* W segregated at the fcc Cu Σ5 (310)[001] symmetric tilt GB, substituting for Cu, 1.24 solute atoms per nm²: r2SCAN min. W-Cu interatomic distance, d_min 2.63 Å, W solute Bader net charge 0.66 e, expansion normal to the boundary relative to the clean boundary 0.03 Å